Computed values

C5H7AgO2 [P21/c]; HSE; calculated band gap E_g: 3.91 eV
CsTlHgS2 [P2/c]; r²SCAN+rVV10 shifted to the HSE06 gap; RI (long-wavelength limit): 2.46; high-frequency dielectric constant ε_∞: 6.03; index of refraction at 589 nm: 2.72; long-wavelength refractive-index anisotropy: 0.234; refractive-index anisotropy at 589 nm: 0.287; energy at which direct absorption first reaches 1 per micrometre: 2.38 eV
ZnAl2Te4 (zinc aluminum telluride) [P-42m]; r²SCAN+rVV10; convex hull distance ΔE_hull: 6 meV atom⁻¹; cohesive energy: 3.29 eV/atom; ρ_calc: 4.94 g/cm3; DFT+SOC formation energy: -0.535 eV/atom [measured: ZnAl2Te4 (phase not stated): density = 4.95 g/cm³]
FeRh4IrPt2 [P2/m]; r²SCAN; atomic volume: 14.1 Å^3/atom